crystal & space group & system & theory & remark & result \\
\hline
RuI3 (ruthenium(III) iodide) & P-31m, No. 162 & - & r²SCAN+rVV10 & - & DOS near EF (about ±0.4 eV) 0.847 states/eV per atom; electron spin polarization in an energy window around EF -50.74 %; maximum atom-resolved spin moment 0.630 μB \\
La2Au3 & I4/mmm & - & N12 & - & DOS near EF (about ±0.4 eV) 0.753 states/eV per atom \\
Zr2HfN & Cmc2_1, No. 36 & neutral vacancy on the N sublattice, supercell size: 32 atoms & HSE06 hybrid DFT & - & DOS near EF (about ±0.4 eV) 0.465 states/eV per atom \\
Cu2Ag3Co2 & Cm, No. 8 & - & DFT (PBEsol) & - & DOS near EF (about ±0.4 eV) 1.008 states/eV per atom; electron spin polarization in an energy window around EF -69.05 %; maximum atom-resolved spin moment 1.664 μB \\
CrMoC & P3m1, No. 156 & neutral Cr antisite on the Mo site, supercell size: 27 atoms & DFT (PBEsol) & - & DOS near EF (about ±0.4 eV) 0.742 states/eV per atom \\
Zn3AuPd2 & P4/mmm, No. 123 & neutral Pd antisite on the Au site, supercell size: 24 atoms & HISS & - & DOS near EF (about ±0.4 eV) 0.237 states/eV per atom \\
Pt3Al & P4/mbm & W substituting for Pt (site 3 of 3), 1 in 24 & OFR2 & doubtful: the cells may differ in a second way, such as a distortion that only some of them made, so their differences needn't come from the stated change & DOS near EF (about ±0.4 eV) 0.520 states/eV per atom \\
Ag4La3Ba & P4/mmm, No. 123 & neutral La antisite on the Ba site, supercell size: 32 atoms & WC & - & DOS near EF (about ±0.4 eV) 1.056 states/eV per atom \\
TaW & P4/nmm & Sc substituting for Ta, 1 in 16 & DFT (PBEsol) & - & DOS near EF (about ±0.4 eV) 0.765 states/eV per atom \\
Pt2Si & I4/mmm & Mg substituting for Si, 1 in 8 & WC & doubtful & DOS near EF (about ±0.4 eV) 0.323 states/eV per atom \\
YPd7 & Fm-3m & neutral Pd vacancy (next to 10 Pd and 2 Y), 32-atom cell & DFT (PBEsol) & - & DOS near EF (about ±0.4 eV) 1.037 states/eV per atom \\
SrCa2Pt9 & R-3m & - & r2SCAN meta-GGA & - & DOS near EF (about ±0.4 eV) 0.538 states/eV per atom \\
Sc4As3Te & P63/mmc & Bi substituting for As (site 1 of 2), 4.17% Bi & HSE06 hybrid DFT & - & DOS near EF (about ±0.4 eV) 0.241 states/eV per atom \\
Ga3AuSc2 & P3m1, No. 156 & - & WC & - & DOS near EF (about ±0.4 eV) 0.323 states/eV per atom \\
Sc6YSe8 & I4/mmm, No. 139 & - & HSE06 hybrid DFT & - & DOS near EF (about ±0.4 eV) 0.412 states/eV per atom \\
CoSc2SiGe & C2/m, No. 12 & - & HSE12s & - & DOS near EF (about ±0.4 eV) 0.431 states/eV per atom \\